Simulation summary

PBEsol (partly with r2SCAN force constants) + T-matrix and Boltzmann transport run on 3C-SiC [F-43m], Zr on C's site, neutral, Zr relaxed off the site, like an interstitial beside a vacancy (remark: the same calculation in r2SCAN missed its lab check; may not be converged in the phonon mesh; from a small supercell, whose images affect the defect strongly) finished: critical defect concentration for a 10% drop in κ_L at room temperature = 1.5e+18 cm⁻³, critical defect concentration for a 50% drop in κ_L at room temperature = 2.4e+19 cm⁻³
RPBE run on a 2-atom Rh cluster on TiN(111), with a full layer of O in the places of the next N, and H on one O in three, lowest form found, unreacted with the surface (remark: the same calculation in r2SCAN+rVV10 missed its lab check; rests on an intact structure that is metastable against reacting with the surface; an idealized termination) finished: −E_form per atom of the adsorbed cluster, relative to isolated adatoms (positive = stable) = 0.61 eV, adatom detachment energy (one atom, final state an isolated adatom) = 1.21 eV, E_f/atom, referenced to the bulk metal = 3.27 eV, E_b/n relative to isolated gas-phase atoms (positive = bound) = 1.71 eV
HSE06 on r2SCAN geometries run on amorphous InGaZnO₄ (a-InGaZnO₄), metal with a share of the trapped electrons at an O vacancy holding one H (charge -1; with two electrons trapped on metals) (remark: such values missed their lab check; a learned potential made the glass; some sites may ionize in a larger cell; some sites aren't minima in HSE06; some sites include a lasting rearrangement of the glass; most sites are probably less stable than at charge +1) finished: ⁷¹Ga QCC magnitude (C_Q), avg. of 25 sites where the metal is Ga = 21.6 MHz, lower end of the range of unsigned ⁷¹Ga quadrupole couplings C_Q at 25 such gallium sites = 11.7 MHz, maximum magnitude of C_Q(⁷¹Ga) over 25 such Ga sites = 41.7 MHz, 1σ spread of the ⁷¹Ga NQCC (C_Q, absolute value) across 25 Ga-occupied sites = 7.4 MHz
ωB97M(2) with measured sublimation enthalpies run on reaction Mo(C6H6)(CO)3(g) + 3/4 CH3CH(CH3)OH(g) → Mo(s) + 5/4 C6H6(g) + 3/4 CH3C(CH3)O(g) + 3/2 CO2(g) (remark: the same calculation in ωB97M-V missed its lab check) finished: reaction enthalpy at 298 K = -0.90 eV
HSE run on ordered Hf₀.₅Zr₀.₅O₂ [#7], Si incorporated on the Hf sublattice (Si_{Hf}), chemically ordered alloy, most stable configuration at every charge state (remark: the supercell may bias an open shell's anisotropy; not checked against measurements) finished: sensitivity of the defect formation energy to biaxial tensile strain in the (001) plane, charge state -1, electron chemical potential at the VBM = -65 meV/%, first derivative of the defect formation energy with respect to tensile strain, [100] uniaxial stress, q = -1, Fermi level pinned at the top of the valence band = 1 meV/%
CCSD(T)//ωB97X-D3(BJ) run on ionizing collision of an electron with a free CF₃CH₂I molecule producing CF₃CH₂ + I⁺ + 2e, parent molecule: 1,1,1-trifluoro-2-iodoethane finished: 0 K thermochemical limit for the reaction = 12.54 eV
DD-PBE0 run on N_O defect in a-In-Zn-O (In/Zn = 1/3), mean over sites, Fermi level at the conduction band minimum, against ½N₂ and ½O₂ (remark: a learned potential made the glass; not checked against measurements, and a related check on crystals missed) finished: formation energy at charge +1 = 5.57 eV, formation energy at charge -1 = 3.68 eV
r2SCAN+rVV10 run on BMe3 adsorbed on bare Si(100), with buckled dimers (p(2×2)), adsorbed as the whole molecule, 0.85 per square nanometre (remark: this method missed its lab check; at best metastable, as a reacted form is lower in r2SCAN+rVV10) finished: adsorption energy (negative if bound) = -0.61 eV
PBE0-D3(BJ)/SMD//B3LYP-D4 run on aqueous cleavage of the B-N bond of B(OH)2-NHBH2 (a cluster model of boron nitride) by acid hydrolysis with H3O⁺, plus 3 explicit H2O, etchant conc. 1 M, proceeding associatively (remark: this method missed its lab check; probably too high, as the hydronium must stay beside the bond) finished: Gibbs free energy barrier at 25 °C (largest rise from the reactants or any preceding minimum) = 98.8 kJ mol⁻¹, log10 of the pseudo-first-order Eyring rate constant per bond in s⁻¹ at 25 °C and 1 mol/L etchant = -4.5
LAK on r2SCAN geometries run on non-crystalline In–Ga–Zn oxide with [In]:[Ga]:[Zn] = 2:1:2, In atom (bonded to 5 O; 2.77 Å from the defect) at interstitial H (charge +1; as a hydroxyl; nearest metals Zn at 2.5 Å, Zn at 2.6 Å, In at 2.8 Å, Zn at 2.9 Å and Zn at 3.0 Å) (remark: such values missed their lab check, which had only other elements; a learned potential made the glass) finished: ¹¹⁵In quadrupolar coupling constant C_Q = -220 MHz
r2SCAN+rVV10 run on bare W(110) surface, reaction Hf(OiPr)4 → C12H27HfO4* + H* (by C-H scission; Hf(OiPr)4 = tetraisopropoxohafnium), lateral cell area: 1.48 nm² (remark: not checked against measurements) finished: ΔE, separated reactants → adsorbed products = -4.68 eV
HSE06-D3(BJ)//r2SCAN+rVV10 run on Al₀.₂₅Ga₀.₇₅N(10-10) clean surface, reaction Ga(CH3)3(g) → Ga(CH3)2* + CH3* (dissociative adsorption; Ga(CH3)2 goes to the N atom and CH3 to the Ga atom) at two bonded surface atoms (bare Ga and bare N), 1.29 nm² slab cell (remark: not checked against measurements; one random arrangement of the alloy) finished: E_ads of the unreacted molecule (negative = bound) = -1.93 eV, reaction energy from separated reactants to product = -2.75 eV
DD-r2SCAN run on cubic GaP, Ru incorporated on the Ga sublattice (Ru_{Ga}), μ_tot(q = +1) = 0 μB, μ_tot(q = 0) = 1 μB (remark: from an extrapolated curve; such barriers missed their lab check, and real ones can be far lower) finished: classical electron capture barrier at charge +1 from the configuration coordinate diagram = 1.96 eV
rev-vdW-DF2 run on H adatom overlayer on Ni(111), simulation cell of 0.85 nm² in the surface plane finished: work function at a coverage of 16.5 per nm² = 5.32 eV, average QTAIM (Bader) charge per adsorbate at 16.5 nm⁻² = -0.21 e, work function at a coverage of 18.9 per nm² = 5.27 eV, average QTAIM (Bader) charge per adsorbate at 18.9 nm⁻² = -0.20 e, work function at a coverage of 23.6 per nm² = 5.27 eV, average QTAIM (Bader) charge per adsorbate at 23.6 nm⁻² = -0.20 e
r2SCAN-D4//ωB97X-D3(BJ) run on gas-phase DI channel e⁻ + CF₂BrI → 2e⁻ + CF₂I⁺ + Br finished: 0 K thermochemical limit for the reaction = 10.75 eV
GGA-PBEsol run on Hf₀.₅Zr₀.₅O₂ (polar orthorhombic Pca2₁) doped with Ca on 3.12% of the cation sublattice and charge-balanced by vacancies on 1.56% of O sites, (001) film with ε_xx = ε_yy = -3% in the film plane, one quasirandom Zr₁₆Hf₁₅CaO₆₃ supercell, monodomain, index 1 for the long axis, index 3 for the polarization direction relative to fluorite (remark: not checked against measurements; functionals disagree widely) finished: d33,f along the film normal = -0.93 pm/V
RPBE-D3//r2SCAN+rVV10 run on SiBr₄ adsorbed on OH-terminated amorphous Al₂O₃ (7.2 OH nm⁻²), coverage 0.90 per nm², reacted: split into SiOHBr3 (with OH from the surface, unbound) and Br (on Al), 1 Br-Si bond opened (remark: not checked against measurements; one small patch, and a learned potential made the glass; the surface is metastable, as it has a lower form; other products may be lower) finished: reactive adsorption energy from the gas (negative if exothermic) = -1.58 eV
r²SCAN run on Rh [#225], Ir substituting for Rh at the unstable stacking fault for 1/6[11-2] slip on (111) (remark: not checked against measurements) finished: ΔE_seg (site adjacent to the fault plane, nearest position, negative = segregation favored) = 0.052 eV, minimum segregation energy among sites near the fault, negative if attractive = -0.009 eV, change in fault energy per 1% of sites, estimated for a dilute random solid solution = 1.9 mJ/m²
HSE06 on r2SCAN+rVV10 geometries run on (Zn, Si)-codoped w-GaN with Zn on 16.7% and Si on 16.7% of cation sites, no applied stress, one SQS realization with cell contents Ga₃₂Zn₈Si₈N₄₈ (remark: this method missed its lab check) finished: computed band gap E_g (counting any defect levels) = 2.69 eV
ωB97M-V/SMD//B3LYP-D4 run on first transition state in the aqueous cleavage of the Si-O bond of Si(CH3)2(OH)-OSi(OH)3 (a cluster model of a low-k organosilicate) by water (helped by H3PO4), 3 further explicit waters, etchant at 1 mol/L, associative path; at this point: Si-O forms and H transfer finished: Si-O Wiberg bond order (bond to the leaving group) = 0.41, intrinsic atomic orbital partial charge on the central silicon atom = 1.65 e, IAO charge on the leaving O = -0.87 e, Wiberg bond order (WBO) of the forming silicon–oxygen bond = 0.26
RPBE//r2SCAN+rVV10 run on clean Ge(001)-2×1, strained by +1.5% in its plane, reaction BH3(g) → BH2* + H* (dissociative adsorption) at the two atoms of one dimer (bare Ge and bare Ge), 2.64 nm² cell (remark: r2SCAN+rVV10 missed its lab check on barriers) finished: activation barrier from the adsorbed state = 0.19 eV, apparent activation energy (TS relative to the separated reactants) = -0.71 eV
r²SCAN run on non-crystalline In–Ga–Zn oxide with [In]:[Ga]:[Zn] = 2:2:1, O atom (bonded to 2 In, 1 Ga and 1 Zn at 1.91 to 2.37 Å), pristine, quenched model 2 (remark: such values missed their lab check; a learned potential made the glass) finished: ¹⁷O quadrupole coupling constant (C_Q) = 2.71 MHz, EFG asymmetry parameter η = 0.66
PBEsol on HSE06 geometries run on monoclinic ZrO₂, C–H defect pair (C_{O}–Hᵢ), charge 0, spin 1/2, on the O site with 3 Zr at a mean 2.09 Å, about C1 symmetry, nucleus: O with 3 Zr at 2.06 to 2.16 Å, 2.9 Å from the atom with the most spin (remark: this charge is never the stable one) finished: isotropic hyperfine interaction with the oxygen-17 nucleus = -7.95 MHz, electron–nuclear dipolar coupling constant T for ¹⁷O (A∥ = A_iso + 2T) = -5.08 MHz, nuclear quadrupole coupling constant of ¹⁷O = -0.56 MHz, net spin within the atom's Voronoi cell = 0.037 electrons
RPBE run on ClF(ads) on clean Cu(111), coverage 1.14 per nm², reacted: split into F (on Cu) and Cl (on Cu), 1 Cl-F bond opened finished: shortest adsorbate–surface Cl–Cu distance = 2.41 Å
B2GP-PLYP-D3(BJ)//ωB97X-D3(BJ) run on gaseous VF3, name: vanadium trifluoride (remark: not checked against measurements) finished: VIE = 10.37 eV, first adiabatic ionization energy = 10.02 eV, vertical electron affinity EA_v = 1.33 eV, adiabatic electron affinity E_ea = 1.78 eV, VDE (anion) = 2.35 eV
r2SCAN+rVV10 run on bare Ru(0001) surface, pinacolborane adsorbed, lateral cell area: 1.01 nm² finished: shortest adsorbate–surface H–Ru distance (H of the adsorbate, Ru of the surface) = 2.18 Å, net molecular charge in the adsorbed state (Bader partitioning) = -0.03 e
a collision-limit estimate on ωB97M(2)//PBE0-D3(BJ) run on the gas-phase reaction [Zn(OH)2]2 → 2 Zn(OH)2 (remark: not checked against measurements) finished: upper-bound log10 k(p→∞) at 200 °C, with k in s⁻¹ = 1.5, upper-bound log10 k(p→∞) at 300 °C, with k in s⁻¹ = 4.4, upper-bound log10 k(p→∞) at 400 °C, with k in s⁻¹ = 6.4
r²SCAN run on AlAs [#216], fully relaxed (111)[11-2] shear deformation finished: lowest phonon frequency at 35% shear strain (small-supercell wavevectors, translational modes excluded, negative if imaginary) = 1.22 THz
rev-vdW-DF2 run on cyclo-CCHCHCHCH_ads at the Al/Ni-terminated NiAl(110) surface (remark: this method missed its lab check) finished: formation energy relative to CH₄(g) and H₂(g) = 6.00 eV
LAK on r2SCAN geometries run on a-Ga-Zn-O (cation ratio Ga:Zn = 1:5), O atom (bonded to 1 Ga and 2 Zn; 3.58 Å from the defect) at interstitial H (charge -1; as a hydroxyl; nearest metals Ga at 2.4 Å, Zn at 2.5 Å, Zn at 2.5 Å, Zn at 2.6 Å and Zn at 3.0 Å) (remark: such values missed their lab check; a learned potential made the glass; it may ionize in a larger cell; metals trap two of the electrons, and in HSE06 such forms are almost never as stable as charge +1; includes a lasting rearrangement of the glass) finished: ¹⁷O quadrupole coupling constant (C_Q) = 4.72 MHz
optB88-vdW//rev-vdW-DF2 run on bond-breaking step that turns adsorbed AlH₂I into adsorbed AlHI plus hydrogen adatom on Al/Ir-terminated IrAl(110) (remark: the same calculation in rev-vdW-DF2 missed its lab check) finished: saddle-point energy with respect to the gaseous reactant = -3.37 eV
GGA-PBEsol run on BeO with the sodium chloride structure, stress-free, space group Fm-3m, pseudocubic axes a ≤ b ≤ c, single domain at 0 K and fixed strain (remark: this method missed its lab check; the rock-salt cell is probably only metastable; the soft mode is very sensitive to the pseudopotentials) finished: static k-value in the a direction = 214, zero-frequency dielectric constant for E ∥ b = 214, ε_c(0) = 214